DFT results

With LAK on r²SCAN geometries, we obtain for an O atom (bonded to 1 In, 1 Ga and 1 Zn; 3.10 Å from the defect) at an O vacancy (charge +2; the missing O was bonded to 2 In and 1 Zn; nearest metals In at 1.9 Å, In at 2.3 Å, Zn at 2.4 Å, Ga at 3.4 Å and Ga at 3.5 Å) in amorphous InGaZnO4 (a-InGaZnO4) (remark: such values missed their lab check; a learned potential made the glass; includes a lasting rearrangement of the glass) a nuclear quadrupole coupling constant C_Q of ¹⁷O of 4.99 MHz.